Calculated properties

crystal; space group; case; method; remark; result
hcp Fe; P6_3/mmc; sheared by +2.25% between the [0001] and [1-100] axes; MEAM (force field); -; lowest optical phonon at the zone centre (negative if imaginary) 125.8 cm⁻¹
rock-salt HgO; Fm-3m; -; r2SCAN+SOC; -; density of states within about 0.4 eV of the Fermi level 0.354 states/eV per atom
InGaAl2P3Sb; Cm; -; LDA; doubtful: it includes the strain energy of another functional's geometry; energy of formation -0.34 eV per atom
HfWTi2C4; R3m; -; r2SCAN; -; "density 9.784 g/cm³; mean distance to the nearest neighbour 2.191 Å; lattice constant a 3.120 Å; lattice constant c 30.57 Å; mean distance from the Hf site to its 6 nearest neighbours 2.267 Å"